DFT results

[r2SCAN + SOC] LiBiMgF6 (space group #163): spin-splitting energy ΔE (VB) = 0.00 meV, valence-band spin-splitting constant = 0.00 eV Å, conduction band spin-splitting energy = 0.00 meV, linear spin-splitting coefficient of the conduction band = 0.00 eV Å
[r2SCAN] GaRh3O6 (space group #10): modulus of rigidity = 83.4 GPa, Young's modulus E = 223 GPa, lateral contraction ratio ν = 0.34, crystallographic density D_x = 7.30 g/cm³, bulk modulus = 225 GPa, universal elastic anisotropy index = 1.1